Computed values

1. luzonite Ga₀.₇₅Al₀.₂₅As, Re substitutional on Ga, an ordered alloy: G₀W₀@r²SCAN + r²SCAN relaxation energies (remark: spin-orbit coupling matters here, and is left out; less sure for a partly filled d or f shell; a charge may not be stable; not converged with the cell's size; not checked against measurements) (−/0) defect level above the top of the valence band 1.76 eV
2. OH-bearing amorphous HfO₂ with 6.7 OH per nm², recoil ejection of Hf(OH) from the surface, kick along the outward normal to the group Hf(OH) as a whole, which has 6 Hf-O bonds to the surface and whose Hf lies 2.22 Å below the highest atom, 1.19 nm² cell at 0 K, one trajectory after a recoil of 14.71 eV, the departing fragment being the kicked atoms with any ligands that hung on them, less any that have broken away: r²SCAN molecular dynamics (remark: may be off, as the trajectory didn't conserve energy well; a learned potential made the glass) spin moment integrated in the departing fragment's atomic spheres at 146.52 fs 0.00 μ_B, spin moment integrated in the departing fragment's atomic spheres at 181.93 fs 0.00 μ_B, spin moment integrated in the departing fragment's atomic spheres at 214.24 fs 0.00 μ_B, spin moment integrated in the departing fragment's atomic spheres at 248.78 fs 0.00 μ_B
3. amorphous Ga-Zn mixed oxide with a molar Ga-to-Zn ratio of 1:2, O atom (bonded to 1 Ga and 3 Zn at 1.86 to 2.13 Å), defect-free, quenched sample 3: LAK on r²SCAN geometries (remark: such values missed their lab check; a learned potential made the glass) ¹⁷O quadrupolar coupling constant C_Q 2.58 MHz
4. ordered Hf₀.₅Zr₀.₅O₂ (Pc), Mg substitutional on Hf paired with a Sr substitutional on Hf, polar orthorhombic phase, Hf and Zr in alternate (001) planes, charge -1, spin 1/2, about C1 symmetry: DD-PBE0 on HSE06 geometries (remark: this charge is never the stable one) total hafnium spin population 0.00 electrons, total magnesium spin population 0.00 electrons, total oxygen spin population 1.00 electrons, total strontium spin population 0.01 electrons, total zirconium spin population -0.01 electrons
5. clean Si(001)-(2×1) surface, ε_xx = ε_yy = +3.0%, reaction N (adatom) + Si (top layer) → N (top layer) + Si (adatom) (incorporation of an adatom), 2.51 nm² cell: r²SCAN+rVV10 (remark: a bare dimer is flat rather than buckled in some state; on this stretched face a flat dimer may be lower) average N adatom–substrate bond length 1.64 Å
6. non-crystalline In–Ga–Zn oxide with [In]:[Ga]:[Zn] = 3:1:2, Ga atom (bonded to 4 O; 3.77 Å from the defect) at interstitial H (charge -1; as H on metal; nearest metals Zn at 1.6 Å, Zn at 1.8 Å, Zn at 3.0 Å, Zn at 3.6 Å and Ga at 3.7 Å): LAK on r²SCAN geometries (remark: such values missed their lab check; a learned potential made the glass; usually not the lowest form at this charge; includes a lasting rearrangement of the glass) ⁷¹Ga quadrupolar coupling constant C_Q 12.0 MHz
7. Nd-doped antipolar orthorhombic Pbca ZrO₂ with 6.25% Nd on the cation sites and 1.56% charge-compensating O vacancies on the O sites, clamped to the polar phase's (001) plane at 0% biaxial strain, in its own lowest orientation, one quasi-random Zr30Nd2O63 cell: r²SCAN+rVV10 (remark: not checked against measurements) ΔE vs. polar Pca21 film -6.0 meV per formula unit
8. aqueous oxidation of the Si-H bond of SiF3-H by peracetic acid with HF, 3 further explicit waters, etchant at 1 mol/L, its parts already together, multistep oxidation: PBE0-D3(BJ)/SMD//B3LYP-D4 (remark: this method missed its lab check) ΔG‡ at 25 °C (maximum rise in G from the reactants or any prior on- or off-path minimum) 67.5 kJ mol⁻¹, log10 of the per-bond transition state theory rate in s⁻¹ at 25 °C with 1 M preformed etchant complex 1.0
9. elementary step HCOOH(ad) → COOH(ad) + H(ad) on acac-modified Ru(0001) (ligand density 2.5 nm⁻²), 1.59 nm² cell, acac: acetylacetonate: harmonic transition-state theory on rev-vdW-DF2 (remark: this method missed its lab check on clean surfaces' barriers; any barrier to entering the layer is left out; the saddle is mainly another motion than the bond's breaking) log10(reaction probability per collision from the gas) at 300 °C, site blocking by the layer ignored -0.8
10. bare bixbyite Y2O3(111), etch step CH2F2(g) → CH2F (on 1 O and 1 Y) + F (on 3 Y) (CH2F2 breaking its C-F bond), 1.94 nm² cell: r²SCAN+rVV10 out-of-plane dipole change per cell with the reaction products still adsorbed (relative to the surface before reaction, positive outwards) 0.11 e Å
11. the aqueous cleavage of the Si-O bond of Si(CH3)2F-OSiH3 (a cluster model of a low-k organosilicate) by water (helped by H3PO4), 3 further explicit waters, etchant at 1 mol/L, associative path: ωB97M-V/SMD//B3LYP-D4 (remark: this method missed its lab check) Gibbs free energy of activation ΔG‡ at 25 °C for the greatest climb from the reactants or any previously reached minimum 90.7 kJ mol⁻¹, log10 of the Eyring rate constant per bond (s⁻¹) at 25 °C and 1 M etchant -3.1, common logarithm of the per-bond second-order rate constant k_2 in L mol⁻¹ s⁻¹ (Eyring theory, 25 °C, infinite dilution) -3.1
12. substitutional Ag at the Ni site 0.1 Å below the Ni/Si-terminated NiSi(010) surface, axes b < a < c: rev-vdW-DF2 height of Ag relative to the top atomic plane of the clean surface 0.40 Å, off-site displacement of Ag 0.50 Å, minimum Ag–Si interatomic distance 2.57 Å, minimum Ag–Ni interatomic distance 2.70 Å, Bader effective charge of Ag -0.12 e, maximal displacement magnitude among host atoms 0.47 Å